Calculated properties

[DFT (r2SCAN)] BaZr2F10 (C2/c), (11-2) surface, ending in F (out of 3 F) over 2 F, 2 F (out of 3 F) and F, from the bulk band edges: electron affinity = 3.52 eV
[hybrid DFT (HSE06)] Ru2SeS3 (P21, No. 4), (100) face, 2 S termination above Ru, from the bulk band edges: electron affinity = 4.40 eV
[r²SCAN+rVV10] CaBiS2F (P4/nmm), (001) surface, ending in S over Bi, from the bulk band edges: electron affinity = 4.25 eV
[hybrid DFT (HSE06)] GaCr(BO3)2 (R-3), (11-20) surface, ending in O over 2 O, from the bulk band edges: electron affinity = 3.45 eV